Computed values

According to r2SCAN, CaCuMg30O32 (P4/mmm, no. 123) has a rms displacement at 298 K (O, c) of 0.063 Å and a rms displacement at 298 K (O, perpendicular to c) of 0.065 Å. According to r2SCAN, CaZnO2 (Pnma, no. 62) has a rms displacement at 298 K (Ca, a) of 0.080 Å, a rms displacement at 298 K (Ca, b) of 0.071 Å, a rms displacement at 298 K (Ca, c) of 0.076 Å, a rms displacement at 298 K (Zn, a) of 0.097 Å, a rms displacement at 298 K (Zn, b) of 0.077 Å and a rms displacement at 298 K (Zn, c) of 0.082 Å.